DFT results

[HSE06 on r²SCAN geometries] non-crystalline Ga-Zn oxide of metal composition Ga:Zn = 5:1, Ga atom (bonded to 4 O; 3.29 Å from the defect) at an O vacancy holding two H (charge 0; as two H on metals; the missing O was bonded to 3 Ga; nearest metals Ga at 1.6 Å, Ga at 2.0 Å, Ga at 2.1 Å, Ga at 3.5 Å and Ga at 3.5 Å) (remark: such values missed their lab check; a learned potential made the glass): C_Q (e²qQ/h) of ⁷¹Ga = 23.9 MHz
[r²SCAN with semicore states] amorphous In-Ga-Zn oxide (In:Ga:Zn = 3:2:1), Ga atom (bonded to 4 O at 1.81 to 1.94 Å), defect-free, quenched sample 2 (remark: such values missed their lab check; a learned potential made the glass): C_Q (e²qQ/h) of ⁷¹Ga = 28.4 MHz
[r2SCAN] non-crystalline Ga-Zn oxide of metal composition Ga:Zn = 1:5, Ga atom (bonded to 4 O; 3.32 Å from the defect) at interstitial H (charge -1; as H on metal; nearest metals Zn at 1.6 Å, Zn at 1.8 Å, Zn at 2.6 Å, Ga at 2.9 Å and Zn at 3.2 Å) (remark: such values missed their lab check; a learned potential made the glass; usually not the lowest form at this charge): C_Q (e²qQ/h) of ⁷¹Ga = -12.8 MHz, quadrupole asymmetry parameter η = 0.56
[r2SCAN] amorphous 1:4:1 indium-gallium-zinc oxide, Ga atom (bonded to 4 O at 1.79 to 1.89 Å), defect-free, melt-quenched sample 1 (remark: such values missed their lab check; a learned potential made the glass): C_Q (e²qQ/h) of ⁷¹Ga = 16.4 MHz, quadrupole asymmetry parameter η = 0.61
[r2SCAN] InGaZnO4 (amorphous, low density, 4.75 g/cm³), Ga atom (with a share of the trapped electrons; neighbours O at 1.83, 1.88 and 1.88 Å; nearest metal In at 2.74 Å; 6.31 Å from the defect) at interstitial H (charge -1; as a hydroxyl; nearest metals In at 2.7 Å, In at 2.8 Å, In at 2.8 Å, Ga at 2.8 Å and Ga at 2.9 Å) (remark: such values missed their lab check; a learned potential made the glass; it may ionize in a larger cell; metals trap two of the electrons, and in HSE06 such forms are almost never as stable as charge +1; includes a lasting rearrangement of the glass): C_Q (e²qQ/h) of ⁷¹Ga = -20.9 MHz, quadrupole asymmetry parameter η = 0.62
[r2SCAN] amorphous 5:1:3 indium-gallium-zinc oxide, Ga atom (bonded to 4 O; 2.84 Å from the defect) at interstitial H (charge +1; as a hydroxyl; nearest metals Zn at 2.3 Å, Zn at 2.6 Å, In at 2.6 Å, In at 2.6 Å and Ga at 2.8 Å) (remark: such values missed their lab check; a learned potential made the glass; the sign means little, as η is near 1): C_Q (e²qQ/h) of ⁷¹Ga = 19.3 MHz, quadrupole asymmetry parameter η = 1
[HSE06 on r²SCAN geometries] amorphous 1:1:2 indium-gallium-zinc oxide, Ga atom (bonded to 4 O at 1.82 to 1.90 Å), defect-free, melt-quenched sample 4 (remark: such values missed their lab check; a learned potential made the glass): C_Q (e²qQ/h) of ⁷¹Ga = 21.3 MHz
[HSE06 on r²SCAN geometries] non-crystalline In-Ga oxide of metal composition In:Ga = 1:1, Ga atom (neighbours O at 1.84, 1.86, 1.87 and 1.89 Å; nearest metal Ga at 3.02 Å; 3.1 Å from the defect) at interstitial H (charge +1; as a hydroxyl; nearest metals In at 2.7 Å, Ga at 2.7 Å, In at 2.7 Å, Ga at 2.8 Å and In at 2.9 Å) (remark: such values missed their lab check; a learned potential made the glass; includes a lasting rearrangement of the glass): C_Q (e²qQ/h) of ⁷¹Ga = -14.4 MHz, quadrupole asymmetry parameter η = 0.41
[HSE06 on r²SCAN geometries] amorphous In-Ga-Zn oxide (In:Ga:Zn = 2:3:1), Ga atom (neighbours O at 1.84, 1.87 and 1.94 Å; H at 1.61 Å; nearest metal Ga at 2.96 Å; 1.61 Å from the defect) at an O vacancy holding one H (charge +1; as H on metal; the missing O was bonded to 1 In and 2 Ga; nearest metals Ga at 1.7 Å, In at 2.0 Å, Ga at 2.8 Å, Ga at 2.9 Å and Ga at 3.3 Å) (remark: such values missed their lab check; a learned potential made the glass; the sign means little, as η is near 1): C_Q (e²qQ/h) of ⁷¹Ga = -15.0 MHz, quadrupole asymmetry parameter η = 0.97
[HSE06 on r²SCAN geometries] amorphous 1:3:2 indium-gallium-zinc oxide, Ga atom (bonded to 5 O; 3.64 Å from the defect) at an O vacancy (charge 0; the missing O was bonded to 3 Ga; nearest metals Ga at 1.4 Å, Ga at 1.6 Å, Ga at 3.3 Å, Zn at 3.3 Å and Zn at 3.3 Å) (remark: such values missed their lab check; a learned potential made the glass): C_Q (e²qQ/h) of ⁷¹Ga = -18.4 MHz
[r2SCAN] amorphous 2:1:1 indium-gallium-zinc oxide, Ga atom (bonded to 4 O at 1.82 to 1.87 Å), defect-free, melt-quenched sample 2 (remark: such values missed their lab check; a learned potential made the glass): C_Q (e²qQ/h) of ⁷¹Ga = -11.7 MHz, quadrupole asymmetry parameter η = 0.36
[r²SCAN with semicore states] amorphous 3:1:1 indium-gallium-zinc oxide, Ga atom (bonded to 4 O at 1.80 to 1.86 Å), defect-free, melt-quenched sample 1 (remark: such values missed their lab check; a learned potential made the glass): C_Q (e²qQ/h) of ⁷¹Ga = -15.4 MHz
[LAK on r²SCAN geometries] amorphous In-Ga-Zn oxide (In:Ga:Zn = 2:2:1), Ga atom (bonded to 4 O at 1.80 to 1.88 Å), defect-free, quenched sample 8 (remark: such values missed their lab check; a learned potential made the glass): C_Q (e²qQ/h) of ⁷¹Ga = -16.6 MHz
[HSE06 on r²SCAN geometries] non-crystalline In-Ga oxide of metal composition In:Ga = 1:5, Ga atom (bonded to 6 O at 1.85 to 2.10 Å), defect-free, melt-quenched sample 1 (remark: such values missed their lab check; a learned potential made the glass): C_Q (e²qQ/h) of ⁷¹Ga = -19.4 MHz
[r2SCAN] non-crystalline In-Ga oxide of metal composition In:Ga = 3:1, Ga atom (bonded to 5 O; 2.96 Å from the defect) at an O vacancy (charge 0; the missing O was bonded to 2 In and 1 Ga; nearest metals Ga at 1.6 Å, In at 2.0 Å, In at 2.2 Å, Ga at 3.0 Å and In at 3.5 Å) (remark: such values missed their lab check; a learned potential made the glass): C_Q (e²qQ/h) of ⁷¹Ga = 11.9 MHz, quadrupole asymmetry parameter η = 0.65
[HSE06 on r²SCAN geometries] amorphous Ga2O3, Ga atom (bonded to 4 O and 1 H; to 5 O without the defect; 1.93 Å from the defect) at an O vacancy holding one H (charge +1; as H on metal; the missing O was bonded to 3 Ga; nearest metals Ga at 1.8 Å, Ga at 2.0 Å, Ga at 2.9 Å, Ga at 3.0 Å and Ga at 3.4 Å) (remark: such values missed their lab check; a learned potential made the glass): C_Q (e²qQ/h) of ⁷¹Ga = 21.6 MHz
[r2SCAN] non-crystalline In-Ga oxide of metal composition In:Ga = 1:2, Ga atom (bonded to 6 O; 3.91 Å from the defect) at an O vacancy holding one H (charge -1; as H on metal; the missing O was bonded to 1 In and 3 Ga; nearest metals In at 2.0 Å, Ga at 2.1 Å, Ga at 2.2 Å, Ga at 2.4 Å and Ga at 3.2 Å) (remark: such values missed their lab check; a learned potential made the glass; metals trap two of the electrons, and in HSE06 such forms are almost never as stable as charge +1): C_Q (e²qQ/h) of ⁷¹Ga = 28.3 MHz, quadrupole asymmetry parameter η = 0.19
[r2SCAN] non-crystalline Ga-Zn oxide of metal composition Ga:Zn = 1:1, Ga atom (bonded to 4 O; to 5 O without the defect; 3.71 Å from the defect) at an O vacancy (charge +2; the missing O was bonded to 1 Ga and 3 Zn; nearest metals Zn at 2.0 Å, Zn at 2.3 Å, Zn at 2.5 Å, Ga at 3.2 Å and Ga at 3.2 Å) (remark: such values missed their lab check; a learned potential made the glass; includes a lasting rearrangement of the glass): C_Q (e²qQ/h) of ⁷¹Ga = -28.1 MHz, quadrupole asymmetry parameter η = 0.30
[LAK on r²SCAN geometries] amorphous 3:1:2 indium-gallium-zinc oxide, Ga atom (bonded to 4 O and 1 H; to 4 O without the defect; 1.88 Å from the defect) at interstitial H (charge -1; as H on metal; nearest metals In at 1.7 Å, Ga at 1.9 Å, Zn at 2.9 Å, Ga at 3.0 Å and Ga at 3.2 Å) (remark: such values missed their lab check; a learned potential made the glass; usually not the lowest form at this charge): C_Q (e²qQ/h) of ⁷¹Ga = 21.6 MHz
[HSE06 on r²SCAN geometries] amorphous In-Ga-Zn oxide (In:Ga:Zn = 4:2:3), Ga atom (neighbours O at 1.84, 1.86 and 1.89 Å; H at 1.52 Å; nearest metal In at 3.05 Å; 1.52 Å from the defect) at an O vacancy holding one H (charge -1; as H on metal; the missing O was bonded to 2 In and 2 Ga; nearest metals In at 1.5 Å, Zn at 1.7 Å, In at 2.3 Å, Ga at 2.8 Å and Ga at 3.7 Å) (remark: such values missed their lab check; a learned potential made the glass; metals trap two of the electrons, and in HSE06 such forms are almost never as stable as charge +1): C_Q (e²qQ/h) of ⁷¹Ga = -26.3 MHz, quadrupole asymmetry parameter η = 0.38
[r2SCAN] non-crystalline Ga-Zn oxide of metal composition Ga:Zn = 2:1, Ga atom (bonded to 4 O at 1.76 to 1.87 Å), defect-free, melt-quenched sample 1 (remark: such values missed their lab check; a learned potential made the glass; the sign means little, as η is near 1): C_Q (e²qQ/h) of ⁷¹Ga = -19.5 MHz, quadrupole asymmetry parameter η = 0.91